DFT results

Task: estimate the optB88-vdW//rev-vdW-DF2 result for SiHCl adsorbed on Si-terminated NiSi2(111) (remark: the same calculation in rev-vdW-DF2 missed its lab check).
Answer: formation energy (against SiH4(g), HCl(g) and H2(g)) -1.19 eV

Q: What does rev-vdW-DF2 give for BH2 adsorbed on Ir(111) (remark: this method missed its lab check)?
A: The formation energy (against BH3(g) and H2(g)) is -2.28 eV.

Q: What does r2SCAN+rVV10//rev-vdW-DF2 give for the C$_{2}$H$_{5}$ adsorbate on Mo(110) (remark: the same calculation in rev-vdW-DF2 missed its lab check)?
A: The formation energy (against CH4(g) and H2(g)) is 0.38 eV.

Task: estimate the DFT-HSE06 result for substitutional Cl at the O site in a-InGaZnO with In:Ga:Zn = 2:1:1 (where the host O had bonds of 1.94 Å to Zn and 2.12, 2.14 and 2.19 Å to In, Fermi level at the bottom of the conduction band, with respect to 1/2 Cl$_{2}$ and 1/2 O$_{2}$) (remark: a learned potential made the glass; not checked against measurements; one site in one model; includes a lasting rearrangement of the glass).
Answer: formation energy (charge +1) 2.01 eV and formation energy (charge -1) 3.04 eV

Task: estimate the r2SCAN+rVV10//rev-vdW-DF2 result for SiClI on the Si/Ti-terminated C54 TiSi$_{2}$(131) surface (a < b < c setting) (remark: the same calculation in rev-vdW-DF2 missed its lab check).
Answer: formation energy (against HCl(g), SiH4(g), HI(g) and H2(g)) -4.01 eV

Task: estimate the HISS result for O interstitial in amorphous In-Ga-Zn-O (In:Ga:Zn = 10:1:1) (at a site where it rests at charge 0 as a peroxide ion, with O bonded to In at 2.28 Å, In at 2.28 Å, and O bonded to Ga at 1.92 Å, In at 2.23 Å, In at 2.60 Å, Fermi level at the conduction band minimum, against ½O2) (remark: a learned potential made the glass; not checked against measurements, and a related check on crystals missed; one site in one model; includes a lasting rearrangement of the glass).
Answer: formation energy (charge -2) -1.20 eV

Task: estimate the DFT-HSE06 result for Cl_O in low-density a-InGaZnO$_{4}$ (5.24 g/cm³) (O site, pre-defect bonds 2.02/2.04 Å to Zn and 2.22/2.23 Å to In, E$_{F}$ = E$_{C}$, vs. ½Cl$_{2}$ and ½O$_{2}$) (remark: a learned potential made the glass; not checked against measurements; one site in one model).
Answer: formation energy (charge +1) 1.19 eV and formation energy (charge -1) 2.42 eV

Q: What does optB88-vdW//rev-vdW-DF2 give for the CCH$_{2}$CH$_{2}$CCCH$_{2}$CHC adsorbate on Ru(0001) (remark: the same calculation in rev-vdW-DF2 missed its lab check)?
A: The formation energy (against CH4(g) and H2(g)) is 6.33 eV.

Task: estimate the RPBE//rev-vdW-DF2 result for Rh(211) slab carrying adsorbed Rh(cyclo[C(CHCH$_{3}$)CHCHCHCH]) (remark: the same calculation in rev-vdW-DF2 missed its lab check).
Answer: formation energy (against Rh(s), CH4(g) and H2(g)) 7.37 eV

Q: What does optB88-vdW//rev-vdW-DF2 give for Ir(CH2CHCH2)(CH2CHCH) adsorbed on Si-terminated IrSi(011) (axes b < a < c) (remark: the same calculation in rev-vdW-DF2 missed its lab check)?
A: The formation energy (against Ir(s), CH4(g) and H2(g)) is 5.22 eV.

Q: What does DFT-r2SCAN give for H interstitial near the amorphous Al$_{2}$O$_{3}$/amorphous SiO$_{2}$ interface (d = 2.1 Å from interface 1 into a-Al$_{2}$O$_{3}$, bonding: 1 O (q = +1), 2 Al (q = -1), E$_{F}$ = VBM of a-Al$_{2}$O$_{3}$, reference: molecular H$_{2}$) (remark: one site in one model; not checked against measurements)?
A: The formation energy (charge 0) is 2.42 eV.

Task: estimate the RPBE//rev-vdW-DF2 result for IrF adsorbed on the Al/Ir-terminated IrAl(110) surface (remark: the same calculation in rev-vdW-DF2 missed its lab check).
Answer: formation energy (against Ir(s), HF(g) and H2(g)) 0.85 eV